Computed values

Ag₃AuS₂ (C2/c), neutral Au_Ag (6-fold site), 24-atom host supercell, chemical potentials taken from the elemental phases
functional: SevenNet-l3i5 (machine-learned potential)
defect formation enthalpy ΔH_f: 0.17 eV

MoN₄Ta₃ (P2/m)
functional: PBEsol
DOS near E_F (about ±0.4 eV): 0.342 states/eV per atom

Ni3Sn-type InNi₃, As_In, 1 out of 6
functional: r²SCAN
remark: doubtful: the average over energy may be far from the value at the Fermi level itself, and can even change the other way
DOS near E_F (about ±0.4 eV): 0.850 states/eV per atom

InPd₂Ti₂ (P4/mbm)
functional: PBEsol
elastic stiffness c33: 169.0 GPa
elastic stiffness c44: 59.65 GPa
Poisson's ratio (Hill): 0.352
longitudinal sound velocity v_l (polycrystalline): 5.018 km s⁻¹
transverse wave speed c_T in a polycrystalline solid: 2.397 km s⁻¹
Debye temperature Θ_D from the average sound velocity: 314.8 K

Nb2Mn3Si (P63/mmc)
functional: r²SCAN
bulk elastic modulus: 168 GPa

Ga₃InN₂Sb₂ (Cm), (010) face, slab thickness = 9.5 Å
functional: HSE06
ionization potential: 4.99 eV

YS2 (P21/c), (001) surface, 3.9 Å film
functional: optB86b-vdW
calculated smallest direct gap: 2.587 eV

Ag₂FrKTe₂ (P3̄m1), Cl_Te, 1 out of 8
functional: r²SCAN
substitutional energy: 0.50 eV

elpasolite CuF₆NaRb₂
functional: HSE06
highest spin magnetic moment among all atomic sites: 1.241 μ_B

orthorhombic SrSnO3 (Pnma), (001) surface, 8.6 Å film
functional: HSE12s
electron affinity: 4.07 eV

CdMg₂O₄Zn (P4/mmm)
functional: MS0
calculated max. energy gap near E_F: 0.931 eV
calculated gap between the highest occupied and lowest unoccupied levels: 0.931 eV

Cu₂In₂MgS₅ (Cm), (010) face, slab thickness = 3.9 Å
functional: HSE06
ionization potential: 5.92 eV

Au₆MgZn₅ (Immm)
functional: PBEsol
DOS near E_F (about ±0.4 eV): 0.230 states/eV per atom

CsCu₃K₂Sb₂ (R3̄m), neutral V_Sb, 32 atoms/cell
functional: r²SCAN
remark: doubtful: the moment doesn't fit the electron count, so bands are partly filled on this k-mesh
total spin moment m_s of the cell: 0.720 μ_B
highest spin magnetic moment among all atomic sites: 0.022 μ_B

BaO₄Sn₃ (P6̄2c), Sr_Ba, 16.7% Sr doping
functional: HISS+SOC
calculated max. energy gap near E_F: 2.904 eV
calculated gap between the highest occupied and lowest unoccupied levels: 2.904 eV

Rh2CuAgAl8 (P-1), neutral Cu-on-Al antisite (site 2 of 4), 24-atom cell
functional: r²SCAN+D3(BJ)-ATM
DOS near E_F (about ±0.4 eV): 0.227 states/eV per atom